Calculated properties

scalar-relativistic r²SCAN predicts that an isolated pair of neutral F and Bi atoms (lowest electronic state found, classical scattering by the repulsive part of the potential, F striking Bi at rest, by laboratory energy) (remark: not checked against measurements) has a −(1/N)(dE/dx)_n at E = 109 eV of 59.3 eV Å², a −(1/N)(dE/dx)_n at E = 327 eV of 109 eV Å², a −(1/N)(dE/dx)_n at E = 1091 eV of 185 eV Å² and a −(1/N)(dE/dx)_n at E = 3273 eV of 271 eV Å². r²SCAN with HSE06 band edges predicts that Ti-site Sb (Sb_Ti) in cubic SrTiO3 in Pm-3m (remark: this method missed its lab check) has a most positive stable charge of 1 e and a minimum stable charge q_min of 0.00 e. rev-vdW-DF2 predicts that N2H4* + Cl* → NH2NH* + HCl* on Mo(110) predosed to 5.3 Cl per nm² (lateral cell area: 1.12 nm²) (remark: this method missed its lab check on clean surfaces' barriers; the layer rearranges into a higher form than its reference, and a lower one may exist; the clean surface's value is doubtful) has a ΔΔE_TS (covered − clean, each vs. gas phase) of 0.22 eV. harmonic transition-state theory on rev-vdW-DF2 gives the reaction Co(CH2CCH2)(CO)2* → Co(CO)2* + CH2CCH2* on Co(0001) (remark: this method missed its lab check on barriers; the program warned about an electronic state) a base-10 logarithm of the per-site reverse rate constant in s⁻¹ at 300 °C and unit coverages of 11.1. ωB97X-D3(BJ) predicts that the ligand redistribution Pt(CH3)2(CO)2(g) + SiH2Cl2(g) → Pt(CH3)Cl(CO)2(g) + SiH2ClCH3(g) has an entropy change of the reaction at 298 K and 1 bar of 3.9 J/(mol K) and a ΔZPVE from reactants to products of -0.3 kJ mol⁻¹. r²SCAN-D4//ωB97X-D3(BJ) gives the gas-phase dissociative electron attachment e⁻ + MgCp(NHMe) → MgCp⁻ + NHMe (remark: not checked against measurements) a 0 K thermochemical limit for the reaction of 2.14 eV. rev-vdW-DF2 predicts that atomic O adsorbed on Ru(0001) precovered with 2.5 acac per nm² (1.59 nm² cell, acac: acetylacetonate) has a d(O_ads–Ru_surf), shortest of 2.00 Å. HSE06 gives interstitial-type H defect near the boundary of non-crystalline SiO2 on non-crystalline InGaZnO4 (distance to interface 1 = 1.5 Å, in a-SiO2, CN(O) = 1 at q = +1, CN(In) = 1 and CN(Zn) = 1 at q = -1) (remark: one site in one model; one charge is only metastable; not converged with the cell's size; its depth differs with its charge; this method missed its lab check; includes rebonding) a configuration-coordinate difference ΔQ between the +1 and -1 charge states of 15.4 amu^½ Å. r²SCAN + T-matrix and Boltzmann transport gives As-site N (N_As) in cubic GaAs (uncharged defects, concentration 1×10^20 cm^-3) (remark: this method missed its lab check) an average inverse phonon lifetime due to defects at 0.5 THz of 0.0093 ns⁻¹, an average inverse phonon lifetime due to defects at 1 THz of 0.19 ns⁻¹, an average inverse phonon lifetime due to defects at 1.5 THz of 1.7 ns⁻¹, an average inverse phonon lifetime due to defects at 2 THz of 12 ns⁻¹, an average inverse phonon lifetime due to defects at 3 THz of 76 ns⁻¹ and an average inverse phonon lifetime due to defects at 4 THz of 18 ns⁻¹. r²SCAN on r²SCAN+rVV10 geometries gives a vacuum-separated ZrO2 (011) slab containing 8 cation planes and constructed from the non-centrosymmetric orthorhombic structure (space group Pca2_1) (polarization along c, per 38 Å² cell: 4 H2O on each side, 1 H⁺ removed from the positive side and added to the negative side) (remark: not checked against measurements) a γ_surf (mean of both faces, relative to the crystal and free H2O at 0 K) of -0.43 J m⁻², an energy measured from the monoclinic (P21/c) bulk and a reservoir of free H2O at 0 K of -78.6 meV per cation and a relative energy of the parent bulk polymorph, referenced to bulk monoclinic P21/c of 50.0 meV per cation. PBEsol ΔSCF on r²SCAN+rVV10 geometries gives a surface Cu atom (bonded to 9 Cu, and to B and Br of the adsorbate; 0.1 Å above the adsorbate-free surface's top heavy atom; one of 3 alike) beside intact adsorbed BBr3 on clean Cu(111) (surface concentration Γ = 1.14 nm⁻²) (remark: its lab check passed, but had no case like this; at best metastable, as a reacted form is lower) a Cu 2p3/2 core-level binding energy relative to EF (calibrated against one experimental peak) of 932.90 eV and a Cu 2p3/2 core-level shift with respect to the substrate line of 0.09 eV. r²SCAN ΔSCF on r²SCAN+rVV10 geometries gives a C atom (in C6H18N3Zr; bonded to 3 H and N; C-N 1.45 Å) of reacted ZrCp(NMe2)3 (split into C6H18N3Zr (on Al and O) and C5H5 (on Al)) on bare α-Al2O3 (0001) substrate (surface concentration Γ = 0.73 nm⁻²) (remark: its lab check passed, but had no case like this; other products may be lower) a C 1s BE (vs. E_vac of the adsorbate-free surface, one-point calibration to experiment) of 290.03 eV. rev-vdW-DF2 gives atomic N adsorbed on Ni/Si-terminated NiSi(111) a d(N_ads–Si_surf), shortest of 1.78 Å. HSE06 gives the H interstitial near the SiO2/Si(001) interface (model 3) (8.3 Å into the Si from interface 1, bonded to 2 Si at charge +1, bonded to 1 Si at charge -1) (remark: one site in one model) a net spin polarization N↑ − N↓ in charge state -1 of 0.00 μ_B, a shortest bond length of the H atom, to Si, charge state -1 of 1.69 Å and an IAO-based partial atomic charge on H at total charge -1 of -0.24 e. r²SCAN ΔSCF on r²SCAN+rVV10 geometries gives a Co atom (in a molecule with no bond to the surface; bonded to 5 C and Co; one of 2 alike) of intact adsorbed dicobalt hexacarbonyl tert-butylacetylene on CH3-terminated amorphous SiO2 (4.1 Si-CH3 nm⁻²) (surface concentration Γ = 0.69 nm⁻²) (remark: not checked against measurements; one small patch, and a learned potential made the glass; less sure for a transition metal in a compound) a core-level Co 2p3/2 binding-energy shift (relative to Co bonded to 5 C and Co in gaseous CCTBA) of -0.92 eV, an initial-state part of the Co 2p3/2 shift (relative to Co bonded to 5 C and Co in gaseous CCTBA) of -0.38 eV and a final-state (screening) part of the Co 2p3/2 shift (relative to Co bonded to 5 C and Co in gaseous CCTBA) of -0.54 eV. r²SCAN with HSE06 band edges predicts that interstitial Ru in diamond cubic Si in Fd-3m (remark: a lower state may be missing; such peaks were too low in GaN) has a luminescence peak if a centre of charge +1 captures an electron radiatively of 0.81 eV. r²SCAN+rVV10 predicts that (Y_Zr, V_O) defect pair at the 180° domain wall parallel to (100) in the polar orthorhombic Pca2₁ phase of ZrO2 (with the tetragonal pattern reversed and the polar layers in register, charge +1, defect at (0, 0, 0) and (0.25, -0.25, 0.25) of the non-polar parent's cell, 3-fold O site, one defect per 51 Å² of wall) (remark: not checked against measurements; the defect changes its form as the wall passes; uncorrected for its images' field, which can attract the wall) has an energy difference between the two domains (absolute value) of 0.005 eV. r²SCAN + harmonic transition-state theory gives a single O atom inserted into amorphous Ir45Ta55 (averaged over cells, tunneling neglected) (remark: not checked against measurements; a site's energy may be too low, if the glass itself settled; for H in metallic glasses such barriers are mostly above the measured ones; a learned potential made the glass; may be off by several orders of magnitude) a log10 diffusivity (m²/s, 25 °C) of -43.9, a log10 diffusivity (m²/s, 100 °C) of -36.4 and a log10 diffusivity (m²/s, 400 °C) of -23.1. r²SCAN+rVV10//rev-vdW-DF2 gives splitting of cyclo[CH(SiCl)CHCHCHCH]* into cyclopentadienyl* and SiCl* on CsCl-type RuSi(110) with mixed Ru/Si termination (remark: the same calculation in rev-vdW-DF2 missed its lab check) an activation energy (Ea) relative to the adsorbed reactant state of 0.75 eV. r²SCAN+rVV10//rev-vdW-DF2 predicts that the elementary step IrH(CO)3* + * → IrH(CO)2* + CO* on Ir(111) (remark: this method puts whole depositions too far uphill) has a surface reaction energy ΔE, each adsorbate in its own cell of -0.54 eV. HSE06 on r²SCAN geometries gives an In atom (neighbours O at 2.10, 2.21, 2.28, 2.37 and 2.45 Å; H at 1.84 Å; nearest metal In at 3.12 Å; 1.84 Å from the defect) at interstitial H (charge -1; as H on metal; nearest metals In at 1.8 Å, Zn at 1.9 Å, In at 2.5 Å, In at 2.8 Å and Zn at 2.8 Å) in amorphous indium-zinc oxide (1:1 In:Zn) (remark: such values missed their lab check, which had only other elements; a learned potential made the glass; usually not the lowest form at this charge; the sign means little, as η is near 1) a C_Q(¹¹⁵In) of -342 MHz and an EFG asymmetry parameter η of 0.97. ωB97M-V//ωB97X-D3(BJ) gives the product complex of the gas-phase ligand exchange Nb((CH3)3CN)(N(CH3)2)3 + AlCl3 → Nb((CH3)3CN)(N(CH3)2)2Cl + Al(N(CH3)2)Cl2 (multiplicity: singlet) (remark: not checked against measurements) a ΔH_298 with respect to the isolated reactants of -263.2 kJ mol⁻¹. r²SCAN-D4/SMD//B3LYP-D4 with no outer waters predicts that the aqueous conversion of [W(OH)5(H2O)]⁻ (distorted octahedral, triplet) to [W(OH)5]⁻ (trigonal bipyramidal, triplet) (mass-balanced with liquid-phase water) (remark: not checked against measurements) has a Gibbs energy change under standard-state conditions at 25 °C of -5.8 kJ mol⁻¹. r2SCAN gives an In atom (neighbours O at 2.08, 2.13, 2.15, 2.18 and 2.20 Å; nearest metal In at 3.25 Å; 2.57 Å from the defect) at interstitial H (charge +1; as a hydroxyl; nearest metals In at 2.6 Å, In at 2.6 Å, In at 2.7 Å, In at 3.1 Å and In at 3.3 Å) in amorphous In2O3 (remark: not checked against measurements; a learned potential made the glass; without the cell's charged background, about 0.2 eV higher per unit of positive charge; with the core hole its sign may differ) an initial-state In 1s binding energy relative to the average for indium in the defect-free film of 0.14 eV and an initial-state In 1s core-level binding energy shift relative to the same atom in the defect-free structure of 0.38 eV. PBEsol + a Boltzmann size-effect model gives In in I4/mmm (averaged over orientations, single crystal with fully diffuse surfaces) a 295 K resistivity of a 5 nm-thick film of 13.9 μΩ cm, a 295 K resistivity of a 10 nm-thick film of 10.5 μΩ cm, a 295 K resistivity of a 20 nm-thick film of 8.73 μΩ cm and a 295 K resistivity of a 50 nm-thick film of 7.66 μΩ cm. PBE0-D3(BJ)//ωB97X-D3(BJ) gives MoI5 → MoI4 + I (gas phase) (remark: not checked against measurements) a bond dissociation energy (BDE) at 0 K of 0.74 eV. B2GP-PLYP-D3(BJ)//ωB97X-D3(BJ) predicts that the gas-phase dissociative electron attachment e⁻ + YH2(NH2) → YH2⁻ + NH2 (remark: not checked against measurements) has a 0 K thermochemical limit for the reaction of 3.53 eV. LDA predicts that TiO2:W,N (rutile, 1 W_Ti + 2 N_O in 8 f.u.) (lowest-energy ordering found, stress-free Cm structure, ideal rutile setting with a ≤ b, clamped single-domain response at 0 K) (remark: the same calculation in r2SCAN+rVV10 missed its lab check; the cell is polar, so this may be a frozen ferroelectric's response; undoped rutile TiO2 comes out much too soft) has a mean static relative permittivity of 217, a static relative permittivity along the a axis of 224, a static relative permittivity along the b axis of 224 and a c-axis static κ of 204. ωB97M-V/SMD//B3LYP-D4 predicts that SiGe etching by aqueous OH⁻ plus N(CH3)4⁺ (cluster GeH2(SiH3)-SiH3, Ge-Si bond broken) (3 extra explicit H2O, [preassociated etchant] = 1 M, direct route, no adduct) (remark: this method missed its lab check; ωB97M-V's barriers for Ge and SiGe are far above those from measured etch rates) has a gas-phase electronic component of the free-energy barrier at 25 °C of 34.6 kJ mol⁻¹, an implicit-solvent correction to the activation free energy at 25 °C of 34.0 kJ mol⁻¹, a ΔZPE term of the free-energy barrier ΔG‡ at 25 °C of -5.7 kJ mol⁻¹, a thermal enthalpy term in the activation free energy at 25 °C of 0.6 kJ mol⁻¹ and an entropic contribution (−TΔS‡) to the Gibbs free energy of activation at 25 °C of 51.6 kJ mol⁻¹. r2SCAN predicts that slip by 1/2[1-11] on (110) in W in Im-3m (under 3% tensile strain along the plane's normal, counting the work against that constant stress) has a magnitude of the slip displacement vector of 2.744 Å. ωB97M-V/C-PCM//B3LYP-D4 predicts that aqueous-phase scission of the indium–antimony bond in InCl2(H2O)-SbH2 (a molecular model for InSb) by HCl (3 extra explicit H2O, [preassociated etchant] = 1 M, via initial coordination of the entering group to the metal) (remark: this method missed its lab check; the change with temperature is unreliable; the metal has fewer neighbors than in many solids, so may react far more easily than its film; the metal may hold too few waters; ωB97M-V's barriers on metals are below measured ones) has a log₁₀(k_TST/s⁻¹) per bond (80 °C, [preassociated etchant] = 1 M) of -1.1. PBEsol on HSE06 geometries gives Si-site B (B_Si) in 3C-SiC in F-43m (3C polytype, charge 0, spin 1/2, about C3v symmetry, nucleus: Si with 4 C at 1.89 Å, 3.47 Å from the atom with the most spin, mean of 3 alike) (remark: the isotropic part lacks core polarization) an A_iso(²⁹Si) of 3.02 MHz and a b(²⁹Si) (A∥ = a + 2b) of -0.23 MHz.